Computed values

formula	case	method	remark	ΔE‡ relative to the separated reactants [eV]
bare TiN(100)	reaction [C6H6N]* + Zr(NMe2)4 → NMe2* + [C6H6N]Zr(NMe2)3 (Zr(NMe2)4 = tetrakis(dimethylamido)zirconium) at a full inhibitor layer of aniline (bound by aniline → C6H6N* + ½ H2; 4.5 per nm²), 1.78 nm² cell	r2SCAN+rVV10	not checked against measurements; from a constrained structure, not a true saddle	3.32